Simulation summary

Co in hcp Ru at the symmetric tilt grain boundary with boundary plane (11$\bar{2}$4) and rotation axis [1$\bar{1}$00], Γ = 1/0.65 atoms/nm²; r²SCAN (remark: only its sign was checked against measurements; the host has moments that may be an artifact); change in ideal work of separation per segregant atom, Rice-Wang thermodynamic model, segregant at its most favourable site on either fracture surface (negative if embrittling) -0.57 eV; W$_{sep}$(segregated) − W$_{sep}$(clean), solute at the lowest-energy site on either fracture surface -0.14 J m⁻²
amorphous Si3N4 with 4.3 NH2 and 4.3 NH per nm², carrying the product of N-H* + Ru(C6H6)(chd) → N-Ru(C6H6)(chd·H)*, reaction Ru(C6H6)(chd·H)* + H2 → RuH(C6H6)(chd·H)* + H* (with that H on an atom that held the fragment), in-plane cell area 1.16 nm²; r2SCAN+rVV10 (remark: not checked against measurements; a lower path may exist; its edge-sharing tetrahedra may be unusually reactive; one patch of a glass that a learned potential made; the precursor's own reaction is doubtful; the slab has a lower form); energy barrier with respect to the adsorbed state 0.42 eV; apparent barrier (transition state vs. separated reactants) 0.31 eV; greatest barrier out of a local minimum on the reaction path 0.83 eV